{"formula": "Hf2TiS3Se3", "case": "sheet", "xc": "PET-OMat-S+D3(BJ) (machine-learned potential)", "lowest optical phonon at the zone centre (negative if imaginary) [cm⁻¹]": 53.28}
{"formula": "ordered Sn0.25Ge0.25Si0.5O2", "sg": "Imm2", "xc": "SevenNet-l3i5+D3(BJ) (machine-learned potential)", "formation energy [eV/atom]": -2.13}
{"formula": "LiBeAs", "sg": "P4/nmm", "case": "+2.25% (110) biaxial strain", "xc": "HSE06@PBE", "computed band gap [eV]": 1.71}
{"formula": "Ru3Ni", "sg": "P-6m2", "xc": "DFT (r2SCAN)", "remark": "without LO-TO splitting", "highest zone-center phonon frequency [cm-1]": 274}